Calculated properties

Q: What does transition-state theory on HSE06-D3(BJ)//r2SCAN+rVV10 give for the reaction [C5H7O2]* + HfCl4 → Cl* + [C5H7O2]HfCl3* at a full inhibitor layer of acetylacetone (enol) (bound by Hacac + OH* → C5H7O2* + H2O; 3.6 per nm²) on amorphous Al2O3 with 7.2 OH per nm² (1.11 nm² cell, gas at 10 Pa) (remark: not checked against measurements; a product has no bond to the surface, and might desorb; an unconfirmed saddle; one patch of a glass that a learned potential made; the slab has a lower form; with estimated vibrations)?
A: The log10(k_rev/s⁻¹) at 250 °C is -4.6.

Q: What does transition-state theory on rev-vdW-DF2//r2SCAN+rVV10 give for the reaction SiH(NMe2)3 → Si(NMe2)3* + H* (SiH(NMe2)3 = tris(dimethylamino)silane) at a full inhibitor layer of (dimethylamino)trimethylsilane (bound by SiMe3(NMe2) → SiC5H14N* + ½ H2; 2.0 per nm²) on clean W(110) (1.48 nm² slab cell, gas phase at 10 Pa) (remark: not checked against measurements; a product has no bond to the surface, and might desorb; from a constrained structure, not a true saddle; other bonds change too; with estimated vibrations)?
A: The log10(k_rev/s⁻¹) at 250 °C is -18.1.